Calculated properties

trigonal Ag4GaAl2 (P3m1)
functional: r²SCAN
permittivity at 633 nm (ε1): -19
permittivity at 633 nm (ε2): 26

monoclinic Ir2B3 (C2/m)
functional: r²SCAN
permittivity at 633 nm (ε1): 8.4
permittivity at 633 nm (ε2): 17